First-principles data

compound; space group; functional; atomic volume [Å3/atom]
BaSrZnTeO6; F-43m; r2SCAN; 13.1